{"compound": "Ca3Pt4Y", "space_group": "No. 139", "system": "Ca_Y^{0}, 32-atom supercell, elemental reference states", "method": "r2SCAN meta-GGA", "remark": "doubtful", "formation energy [eV]": 0.90}
{"compound": "As2NbSi2Ti", "space_group": "No. 99", "system": "V_As^{0} (next to 4 As, 4 Nb and 1 Ti), 24-atom supercell, elemental reference states", "method": "SevenNet-l3i5 (machine-learned potential)", "formation energy [eV]": 2.71}
{"compound": "Be12Nb", "space_group": "No. 139", "system": "Be_Nb^{0}, Nb-rich limit, 52-atom supercell", "method": "r2SCAN meta-GGA", "formation energy [eV]": 3.70}
{"compound": "As3CuNi4Y2", "space_group": "No. 115", "system": "Ni_As^{0} (5-fold site), 30-atom supercell, elemental reference states", "method": "r2SCAN meta-GGA", "formation energy [eV]": 2.81}
{"compound": "Ba2Sr7", "space_group": "No. 162", "system": "Sr_Ba^{0}, Ba-rich limit, 27-atom supercell", "method": "SevenNet-l3i5+D3(BJ) (machine-learned potential)", "formation energy [eV]": 0.06}
{"compound": "Al4NP3", "space_group": "No. 38", "system": "V_P^{0} (site 1 of 2), 32-atom supercell, elemental reference states", "method": "LAK", "remark": "doubtful: it includes the strain energy of another functional's geometry", "formation energy [eV]": 3.46}
{"compound": "Cd5S2Se4Zn", "space_group": "No. 8", "system": "S_i^{0}, 36-atom supercell, elemental reference states", "method": "HSE06 hybrid DFT", "remark": "doubtful: it includes the strain energy of another functional's geometry", "formation energy [eV]": 1.29}
{"compound": "PRuY", "space_group": "No. 189", "system": "H_i^{0}, 27-atom supercell, elemental reference states", "method": "r2SCAN meta-GGA", "formation energy [eV]": 0.23}
{"compound": "Ga6InSb7", "space_group": "No. 1", "system": "Sb_i^{0}, 28-atom supercell, elemental reference states", "method": "SCAN", "remark": "doubtful: it includes the strain energy of another functional's geometry", "formation energy [eV]": 3.10}
{"compound": "Ba8CuPd3", "space_group": "No. 166", "system": "V_Pd^{0}, 24-atom supercell, elemental reference states", "method": "r2SCAN+D3(BJ)-ATM+SOC", "remark": "doubtful: it includes the strain energy of another functional's geometry", "formation energy [eV]": 1.22}
{"compound": "Zr6AlTe2", "space_group": "P31m", "system": "neutral Al interstitial, 27-atom cell, from the pure elements", "method": "HSE06 hybrid DFT", "remark": "doubtful: it includes the strain energy of another functional's geometry", "formation energy [eV]": 2.79}
{"compound": "CCr2Zn", "space_group": "No. 194", "system": "V_Zn^{0}, 32-atom supercell, elemental reference states", "method": "DFT (PBEsol)", "remark": "doubtful", "formation energy [eV]": 2.47}
{"compound": "cubic perovskite Cl3MnTl", "system": "Li_i^{0}, 30-atom supercell, elemental reference states", "method": "DFT-LDA", "remark": "doubtful: it includes the strain energy of another functional's geometry", "formation energy [eV]": -0.31}
{"compound": "CaTi2Ir2", "space_group": "I4/mmm", "system": "neutral Ca-on-Ti antisite, 25-atom cell, from the pure elements", "method": "PET-MAD-S 1.6 (machine-learned potential)", "formation energy [eV]": 1.80}
{"compound": "AlIr2SbTa2", "space_group": "No. 43", "system": "V_Al^{0}, 24-atom supercell, elemental reference states", "method": "PET-MAD-S 1.6 (machine-learned potential)", "formation energy [eV]": 4.04}
{"compound": "Ba2InGa7", "space_group": "P-4m2", "system": "neutral Ba vacancy, 30-atom cell, from the pure elements", "method": "MACE-MPA-0 (machine-learned potential)", "formation energy [eV]": 2.77}